Simulation summary

Rb2Al2Si3S10 [Fdd2] was studied in r2SCAN+rVV10, where its mean Bader charge (Rb) equals 0.86 e, its mean Bader charge (Al) equals 2.34 e, its mean Bader charge (Si) equals 2.70 e and its mean Bader charge (S) equals -1.45 e.